{"compound": "Mg4Pd3Zn", "space_group": "P4/mmm, tetragonal", "method": "r2SCAN", "absorption of a small sphere in water (400 to 700 nm) [μm²/μm³]": 21, "absorption of a small sphere in water (700 to 1350 nm) [μm²/μm³]": 2.5}
{"compound": "Al2TiCl8", "space_group": "C2/c, monoclinic", "method": "r²SCAN+U+rVV10", "mean Bader charge (Al) [e]": 2.45, "mean Bader charge (Ti) [e]": 1.55, "mean Bader charge (Cl) [e]": -0.81}
{"compound": "KRhH2F8", "space_group": "P-1, triclinic", "method": "r²SCAN+rVV10", "hole mass (along [110]) [m_e]": 3.7}
{"compound": "BaHfCl6", "space_group": "C2/c, monoclinic", "method": "HSE06", "computed least direct gap [eV]": 5.26, "computed band gap with spin-orbit coupling [eV]": 5.20, "computed least direct gap with spin-orbit coupling [eV]": 5.24}
{"compound": "Gd3Mn2C6", "space_group": "P63/m, hexagonal", "method": "r2SCAN", "states at the Fermi level [per eV per atom]": 0.22}
{"compound": "BaPdAuSn2", "space_group": "P4/nmm, tetragonal", "method": "r2SCAN", "mean Bader basin volume (Ba) [Å³]": 26.4, "mean Bader basin volume (Pd) [Å³]": 24.6, "mean Bader basin volume (Au) [Å³]": 26.5, "mean Bader basin volume (Sn) [Å³]": 24.5}
{"compound": "Ni5Al2Ge", "space_group": "I4/mmm, tetragonal", "method": "r2SCAN", "permittivity at 633 nm (ε1)": -7.3, "permittivity at 633 nm (ε2)": 18}
{"compound": "Sr2AgAl3Ge4", "space_group": "P-4m2, tetragonal", "method": "r2SCAN", "resistivity times mean free path along worst axis [×10⁻¹⁶ Ω m²]": 98.4}
{"compound": "Ti2MoP2", "space_group": "P4/mbm, tetragonal", "method": "r2SCAN", "absorption of a small sphere in water (400 to 700 nm) [μm²/μm³]": 16, "absorption of a small sphere in water (700 to 1350 nm) [μm²/μm³]": 4.4}
{"compound": "Na3Ho3TeS8", "space_group": "R-3m, rhombohedral", "method": "r²SCAN shifted to the HSE06 gap", "remark": "4f levels left out", "computed onset above band gap [eV]": 0.22, "onset of direct absorption at 10 per μm [eV]": 2.74, "direct absorption at 589 nm [per μm]": 0.00, "efficiency of an ideal solar cell 0.5 μm thick by direct absorption [%]": 8.6}
{"compound": "La6Ru2Zn", "space_group": "C2/m", "method": "r2SCAN", "resistivity times mean free path along worst axis [×10⁻¹⁶ Ω m²]": 23.5}
{"compound": "Ba3Ag3Au2", "space_group": "Cmcm, orthorhombic", "method": "r2SCAN", "mean Bader basin volume (Ba) [Å³]": 29.6, "mean Bader basin volume (Ag) [Å³]": 31.1, "mean Bader basin volume (Au) [Å³]": 32.9}